DFT-PBEsol predicts that cooperite (platinum monosulfide) (remark: without LO-TO splitting) has a maximum zone-center phonon frequency (no LO-TO splitting) of 477 cm-1.
DFT-PBEsol predicts that monoclinic CuMnO2 (space group C2/m, No. 12) (remark: not the ground state; doubtful) has an electronic DOS in a window of about ±0.2 eV centered on the Fermi energy of 0.109 states/eV per atom and a spin polarization ratio near the Fermi energy of 38.86 %.
DFT (LDA) gives In3GaSe3S (space group P3m1) a calculated minimum vertical band gap of 0.259 eV.
DFT-PBE predicts that trigonal BaCd2P2 (space group P-3m1, No. 164) (+1% biaxial strain parallel to (11-20), zero out-of-plane strain) has a wavenumber of the lowest-lying optical phonon at the Brillouin zone centre (negative if imaginary) of 65.16 cm-1.
DFT (LDA) gives SeMoO6 (space group P4/mmm) an electronic DOS in a window of about ±0.2 eV centered on the Fermi energy of 0.559 states/eV per atom.
PBE+D3(BJ) gives cubic AuSn3 (space group Fm-3m, No. 225) (remark: doubtful) an average electron speed at the Fermi level of 9.971 10⁵ m/s.
DFT-r2SCAN gives CoSO4 (space group Cmcm) (+1.2% biaxial strain in the (100) plane) a highest spin magnetic moment among all atomic sites of 2.734 μ_B, a strain energy per atom of 0.766 meV/atom and a mean in-plane stress (negative in compression) of 1.384 GPa. In experiments on unstrained CoSO4 (CrVO4 type, Cmcm), the ordered moment is 3.3 μB (for Co).
DFT-r2SCAN predicts that cubic ordered Cd0.75Zn0.25Se (space group P-43m, No. 215) has a mean atomic volume of 27.1 Å^3/atom.